non-crystalline InGaZnO4, O atom (bonded to 2 In, 1 Ga and 1 Zn; 2.65 Å from the defect) at interstitial H (charge +1; as a hydroxyl; nearest metals Zn at 2.5 Å, Zn at 2.5 Å, In at 2.6 Å, In at 2.8 Å and In at 3.1 Å)
functional: DFT (r2SCAN)
remark: not checked against measurements; a learned potential made the glass; includes a lasting rearrangement of the glass; without the cell's charged background, about 0.2 eV higher per unit of positive charge; with the core hole its sign may differ
initial-state ΔBE(O 1s) vs. the O mean in the defect-free film: 0.24 eV
initial-state ΔBE(O 1s) vs. the same atom without the defect: 0.05 eV